rhombohedral NiPdO3 (R-3, No. 148), start: r²SCAN by spin-polarised G0W0 from r2SCAN (with r2SCAN+U's spin-orbit coupling added) -> band gap by G0W0 from r2SCAN with spin-orbit coupling 1.99 eV, splitting of the conduction edge between the spins by G0W0 from r2SCAN with spin-orbit coupling 0.00 eV, margin from the conduction edge up to the lowest empty d level by G0W0 from r2SCAN with spin-orbit coupling 0.00 eV